| Compound | Case | Theory | Remark | Result |
|---|---|---|---|---|
| V_O–2H complex near the a-Al2O3/β-Ga2O3(-201) interface | distance from interface 2 into the amorphous Al2O3: 0.7 Å | TASK | one site in one model; the passivant doesn't stay bonded at the defect; its depth differs with its charge; the same calculation in HSE06 missed its lab check | (+4/+2) trap energy level above the β-Ga2O3 valence band (ET − EV) 2.18 eV |
| O vacancy near the amorphous SiO2/β-Ga2O3(010) interface | 4.3 Å from interface 1 in a-SiO2, coordinated by 2 Si | HISS | one site in one model; a metastable level in HSE06; the same calculation in HSE06 missed its lab check | (+1/0) trap energy level above the β-Ga2O3 valence band (ET − EV) 1.93 eV |